DFT results

* Ni13Ga9 (C2/m): DFT-r2SCAN (remark: −0.34 eV on another face) r2SCAN adsorption energy of H relative to that of N -0.82 eV